{"compound": "AlSe", "system": "sheet, +1% biaxial strain in its plane", "method": "HSE06@PBE", "calculated energy band gap [eV]": 2.63}
{"compound": "PS₃F", "space_group": "Pc, No. 7", "method": "GLLB-SC", "electron effective mass [m_e]": 1.93}
{"compound": "RbNa₂Bi", "space_group": "Fm3̄m, No. 225", "method": "MACE-MPA-0 (machine-learned potential)", "formation energy per atom [eV/atom]": -0.36}
{"compound": "ZrW₂MoSe₃S₅", "space_group": "Pm, No. 6", "system": "+0.5% [100] uniaxial strain", "method": "GFN1-xTB (tight binding)", "remark": "doubtful: it relaxed to a cell whose proportions differ from the given one's by over 8%", "V/N [Å^3/atom]": 19.0}